According to PBEsol, Zn-Zr co-doped wurtzite Al0.75Sc0.25N with 4.17% Zn and 4.17% Zr on the cation sites (σ = 0, monodomain, single SQS configuration, Al32Sc12Zr2Zn2N48) (remark: not checked against measurements) has a piezoelectric constant e33 of 2.53 C/m², a piezoelectric constant e31 of -0.74 C/m², a piezoelectric constant e15 of -0.30 C/m² and a piezoelectric constant e31,f of a clamped film of -2.34 C/m².